Computed values

With HSE, we obtain for interstitial hydrogen near the Si3N4/Si(001) heterointerface (amorphous Si3N4 layer, 0.4 Å away from interface 1, bonded to 1 nitrogen when the charge is +1 and to 1 silicon when it is -1) (remark: one site in one model; shallow levels aren't counted; its depth differs with its charge) a q(E_F = E_VBM), Si of 1 e and a stable charge state at the Si CBM of -1 e.